DFT results

a-In–Ga–Zn–O with cation ratio In:Ga:Zn = 4:2:3, O atom (bonded to 3 In; 3.57 Å from the defect) at an O vacancy with one H 3.5 Å away (charge -1; as H on metal; the missing O was bonded to 3 In and 1 Zn; the metals nearest to the vacant site are In at 1.9 Å, In at 2.2 Å, In at 2.2 Å, In at 2.4 Å and Zn at 2.9 Å)
functional: HSE06 on r2SCAN geometries
remark: such values missed their lab check; a learned potential made the glass; it may ionize in a larger cell; metals trap two of the electrons, and in HSE06 such forms are almost never as stable as charge +1
quadrupole coupling C_Q of ¹⁷O: 3.55 MHz

amorphous Ga-Zn oxide (Ga:Zn = 1:2), Ga atom (neighbours O at 1.86, 1.88 and 1.89 Å; H at 1.62 Å; nearest metal Zn at 2.93 Å; 1.62 Å from the defect) at an O vacancy holding two H (charge 0; as two H on metals; the missing O was bonded to 1 Ga and 3 Zn; nearest metals Ga at 1.8 Å, Zn at 2.1 Å, Zn at 2.2 Å, Zn at 3.1 Å and Zn at 3.2 Å)
functional: r2SCAN ΔSCF
remark: not checked against measurements; a learned potential made the glass; includes a lasting rearrangement of the glass
core-level Ga 2p binding-energy shift (relative to its element's mean in the defect-free film): 0.54 eV

Ni₃Al (Pm3̄m, No. 221), migration of the S interstitial
functional: r2SCAN+rVV10 + harmonic transition-state theory on rescaled r2SCAN geometries and vibrations
remark: not checked against measurements; run without spin, though r2SCAN would give the crystal moments; most of the impurity would be trapped at vacancies, so a measured diffusivity would be lower
log10 of the diffusivity in m²/s (100 °C): -29.0
log10 of the diffusivity in m²/s (400 °C): -18.3
log10 of the diffusivity in m²/s (800 °C): -13.4
activation energy of diffusion (Arrhenius slope at 400 °C): 1.77 eV
log10 of the diffusion prefactor D0 in m²/s (400 °C): -5.1

dissociation of adsorbed CH₃N(C)CH₂CNCH into adsorbed CH₃N(C)CH₂CNC and H on Co(0001)
functional: optB88-vdW//rev-vdW-DF2
remark: not checked against measurements
reaction energy (each species adsorbed separately): -0.25 eV